Calculated properties

crystal	symmetry	system	theory	remark	result
ordered Si2.5Ge0.5P4	Pm	biaxially strained by +3% in the (010) plane	PBE	-	density of states within about 0.4 eV of the Fermi level 0.175 states/eV per atom; energy relative to the unstrained cell 14.78 meV/atom; mean in-plane stress, positive in tension 3.546 GPa
Ga7P2As5	R3m	-	GFN1-xTB (tight binding)	-	shear modulus (Hill average) 32.32 GPa; Young's modulus (Hill average) 82.12 GPa; elastic constant C11 107.9 GPa; elastic constant C12 38.56 GPa; elastic constant C13 32.11 GPa; elastic constant C33 115.0 GPa
Li5PS4Cl2	Amm2	uniaxial strain ∥ [010]: -1.5%	PET-MAD-S 1.6+D3(BJ) (machine-learned potential)	-	volume 17.8 Å³/atom
FeAs4	C2/c	biaxially strained by +4.5% in the (100) plane	PBEsol	-	lattice constant a 5.341 Å; lattice constant b 11.55 Å; lattice constant c 12.37 Å; density 6.197 g/cm³; mean distance to the nearest neighbour 2.359 Å; shortest distance from As to its first shell of neighbours 2.333 Å
Zn6Hg2S7Se	P3m1	-	mBJ	-	calculated smallest direct gap 1.958 eV
AlGaRb6O6	Cm	-	MACE-MPA-0 (machine-learned potential)	without LO-TO splitting	top optical phonon 656 cm-1
Zn2PBr	-	free-standing 2D crystal	PBEsol	-	calculated band gap 0.30 eV
SnTeO4	Cmmm	-	MACE-MPA-0+D3(BJ) (machine-learned potential)	without LO-TO splitting	top optical phonon 606 cm-1
Pt2PdCoGe2Si2	I4mm	-	revPBE	-	density of states within about 0.2 eV of the Fermi level 0.228 states/eV per atom
Hf3SnO8	P4/mmm	-	PBE	-	mean electron mass 0.36 m_e
NbWSe4	P-6m2	-	PBE	doubtful: it includes the strain energy of another functional's geometry	energy of formation -0.67 eV/atom
Ge2ZrTiO6	P4/mmm	-	PBEsol	-	calculated band gap 1.06 eV